{"compound": "monoclinic SbSBr", "space_group": "#12", "method": "HSE06+D3(BJ)", "calculated maximum bandgap in the neighbourhood of the Fermi energy [eV]": 2.143, "calculated E_LUMO − E_HOMO [eV]": 2.143, "experimental value": "SbSBr (Pnma): optical gap 2.22 eV (optical absorption)"}
{"compound": "La6RuNi4Al3Sn", "space_group": "P-6m2", "system": "neutral Ru-on-Al antisite, 30-atom cell", "method": "hybrid DFT (HSE06)", "remark": "doubtful: the average over energy may be far from the value at the Fermi level itself, and can even change the other way", "mean density of states in a window of roughly ±0.4 eV centred on EF [states/eV per atom]": 0.552}